r2SCAN meta-GGA predicts that an O atom (bonded to 1 In, 1 Ga and 1 Zn; 2.72 Å from the defect) at interstitial H (charge +1; as a hydroxyl; nearest metals Ga at 2.4 Å, Zn at 2.4 Å, In at 3.1 Å, Ga at 3.3 Å and Ga at 3.3 Å) in amorphous InGaZnO4 of low density (5.24 g/cm³) (remark: not checked against measurements; a learned potential made the glass; without the cell's charged background, about 0.2 eV higher per unit of positive charge; with the core hole its sign may differ) has an O 1s XPS binding energy shift (initial-state approximation) referenced to the mean of all O sites in the defect-free film of -0.23 eV and an initial-state O 1s core-level binding energy shift relative to the same atom in the defect-free structure of 0.26 eV.